Computed values

Ti3Fe5RuSi3 (space group Imm2) by HISS+SOC (remark: doubtful) → mean electron mass 0.45 m_e
Bi₂Sr₃Ba₃SbCl₃ (space group Cm) by HSE06 (remark: doubtful) → mean electron mass 0.26 m_e
Al₃InP₃As (space group Pm) by HSE12 → mean electron mass 0.31 m_e
KCsO (space group C2/m) by HISS+SOC → mean electron mass 0.50 m_e
SnTiHfS₆ (space group Cm) by rev-vdW-DF2 → mean electron mass 0.67 m_e
Al₂GaIn₃As₂P₄ (space group Cm) by r2SCAN → mean electron mass 0.12 m_e
platinum(IV) sulfide (PtS₂) (space group R-3m), sheet, 3 layers by SCAN (remark: doubtful) → mean electron mass 0.36 m_e
In₂TeS (space group Pmn2₁) by r2SCAN (remark: doubtful: it relaxed to a cell whose proportions differ from the given one's by over 8%) → mean electron mass 0.43 m_e
Ga₂CaP₂O₇ (space group R32) by LMBJ → mean electron mass 2.90 m_e
SnRbTe₂S (space group P-1) by r2SCAN → mean electron mass 0.49 m_e
CsGaBiH (space group P3m1) by HSE06 → mean electron mass 0.03 m_e
Cs₂TeCl₄I₂ (space group I4/mmm) by r2SCAN → mean electron mass 0.42 m_e
MgRb₂Cl₂I₂ (space group I4/mmm) by r2SCAN+rVV10 → mean electron mass 0.42 m_e
Ca₃BaSb₂O (space group I4mm) by r2SCAN → mean electron mass 0.22 m_e
Ga₃In₅Te₄Se₄ (space group Cm) by r2SCAN+D3(BJ)-ATM → mean electron mass 0.24 m_e
W₂Se₃Te (space group P2/m), sheet, 2 layers by r2SCAN+D3(BJ) → mean electron mass 0.49 m_e
MnNaCs₂H₆ (space group P-3m1) by MS0 → mean electron mass 1.47 m_e
Mg₆SeS₅ (space group Pm) by HSE06 → mean electron mass 0.26 m_e
CoI₃ (space group C2/m) by HSE06 (remark: doubtful) → mean electron mass 1.13 m_e
TaS₂H (space group R3m) by SCAN (remark: doubtful) → mean electron mass 0.65 m_e
Zr₂Hf₃S₄Se₆ (space group Cm), sheet, 1 layer by rVV10 (remark: doubtful) → mean electron mass 0.38 m_e
NiPdHf₂Si₂ (space group R3m) by LAK (remark: doubtful) → mean electron mass 0.78 m_e
strontium diiodide (SrI₂) (space group R-3m), sheet, 2 layers by mBEEF → mean electron mass 0.64 m_e
SnAgNaBeSe₄ (space group I-4) by MS0 → mean electron mass 0.17 m_e
ScLiI₄ (space group C2/m), sheet, 2 layers by rVV10 (remark: doubtful) → mean electron mass 0.81 m_e
VMoF6 (space group R-3) by r2SCAN+rVV10 (remark: doubtful) → mean electron mass 2.19 m_e
HfCu₂Ba₂S₅ (space group C2/m) by HISS → mean electron mass 0.48 m_e
PdGeS₂Te (space group C2/m) by HSE06 → mean electron mass 0.57 m_e
Ga₂Ba₂O₅ (space group C2/m) by r2SCAN → mean electron mass 0.37 m_e
K2SnSeTe (space group P21/m) by r2SCAN → mean electron mass 0.36 m_e
Hf₂Cu₂In₂Se₅S (space group Pm) by r2SCAN (remark: doubtful) → mean electron mass 0.78 m_e
Ca4SnGeTe6 (space group C2/m) by WC (remark: doubtful) → mean electron mass 0.13 m_e